| Formula | Symmetry | Theory | Result |
|---|---|---|---|
| Cd2B5O9At·H2O | P1 | DFT-HSE06 | theoretical direct gap Eg^dir 3.53 eV |
| CuZnPS4 | I-4 | DFT-HSE06 | theoretical direct gap Eg^dir 2.74 eV; D_calc 3.53 g/cm³ |
| ordered Zr0.5Ti0.5Se2 | P2/c | DFT-HSE06 | theoretical direct gap Eg^dir 0.71 eV |
| RbTa(BO3)2 | R-3 | DFT-HSE06 | theoretical direct gap Eg^dir 4.60 eV |
| PbTe2F10 | P-4m2 | DFT-HSE06 | theoretical direct gap Eg^dir 6.48 eV |
| PbSi2O6 | C2 | DFT-HSE06 | theoretical direct gap Eg^dir 3.72 eV; theoretical E_gap with SO coupling 3.54 eV |
| CaZrF6 | P42/m | DFT-HSE06 | theoretical direct gap Eg^dir 8.85 eV |
| SrGaSiH | P3m1 | DFT-HSE06 | theoretical direct gap Eg^dir 1.73 eV; D_calc 4.12 g/cm³; energy relative to competing phases -17 meV atom⁻¹ |